First-principles data

* GaAgY (C2/m, no. 12): HSE06 density of states within about 0.2 eV of the Fermi energy 0.392 states/eV per atom, G_H 43.89 GPa, E_VRH 111.0 GPa, Poisson's ratio ν_H in the Hill approximation 0.265, speed of sound (longitudinal, polycrystalline) 4.448 km/s, speed of sound (shear waves, polycrystal) 2.515 km/s
* Sn₂PtSr (Cmcm, no. 63): MS-PBEl (remark: doubtful: it includes the strain energy of another functional's geometry) formation energy per atom -0.8 eV per atom
* Mn₂LaSi₂N (Cmmm, no. 65), +1% strain along the [100] axis, no transverse cell relaxation: PBEsol density of states within about 0.4 eV of the Fermi energy 0.690 states/eV per atom, maximum local spin moment 1.914 Bohr magnetons, total energy per atom referenced to zero strain 1.223 meV atom⁻¹, σ (uniaxial, tension positive) 2.901 GPa
* Cu₃Ag₅ (I4mm, no. 107), -3% uniaxial deformation along [100]: EAM (force field) total energy per atom referenced to zero strain 2.580 meV atom⁻¹, σ (uniaxial, tension positive) -1.700 GPa
* AsS₂ (Pa-3, no. 205): MS0 density of states within about 0.4 eV of the Fermi energy 0.691 states/eV per atom
* CdPbF₄ (P4/mmm, no. 123), under 10 GPa: HSE06 average volume per atom 14 Å³ per atom
* Zn₂Ge₂PAs₃ (Fmm2, no. 42): r2SCAN energy relative to the ordered C2 structure 27.24 meV atom⁻¹
* Mn₂GeSe₄ (I-42m, no. 121), -0.8% uniaxial deformation along [001]: HSE06 average electron effective mass 0.61 m0
* BiVSe4 (C2/m), on the lattice of BiTaSe4: BEEF-vdW net magnetization 0.1 μB per atom
* Au₂Mg₂Ba (I4/mmm, no. 139): LDA density of states within about 0.2 eV of the Fermi energy 0.463 states/eV per atom
* ZnPtVLi (F-43m, no. 216): PBEsol speed of sound (longitudinal, polycrystalline) 5.017 km/s, speed of sound (shear waves, polycrystal) 2.665 km/s, elastic-constant Debye temperature T_D 375.9 K
* μ-phase Ni₇Ta₆: PBEsol formation energy per atom -0.3 eV per atom